DFT results

| compound | system | functional | remark | etch product desorption energy [eV] |
|---|---|---|---|---|
| amorphous Al2O3 with 7.2 F/nm² | reaction Al(CH3)3* → Al vacancy + Al(CH3)3(g) at a top Al atom (originally bonded to 2 O and 2 F), in-plane supercell area: 1.11 nm2 | HSE06-D3(BJ)//r2SCAN+rVV10 | not checked against measurements; a state may be metastable; one patch of a glass that a learned potential made; the surface is metastable, as it has a lower form | 1.54 |
| defective α-AlF3(01-12) surface with one AlF3 added as an ad-unit | reaction Al(NMe3)2* + 3 F* → AlF3(NMe3)2(g) at the added Al atom (originally bonded to 5 F), in-plane supercell area: 1.92 nm2 | rev-vdW-DF2//r2SCAN+rVV10 | not checked against measurements; a state may be metastable | 2.15 |
| HfO2(-111) (monoclinic, chlorinated surface, 9.2 Cl/nm²) | reaction Hf(OCH3)3* + Cl* → Hf vacancy + HfCl(OCH3)3(g) at a top Hf atom (originally bonded to 4 O and 3 Cl), in-plane supercell area: 1.31 nm2 | ωB97M-V//r2SCAN+rVV10 | not checked against measurements; includes the strain of a crowded layer; may include a rearrangement of the surface | 3.46 |